Calculated properties

At the DFT (PBE) level, ZrHfNbN₃ (#44) (using the ZrTiNbN₃ cell parameters) shows a N(E) within ~0.2 eV of EF of 0.306 states/eV per atom.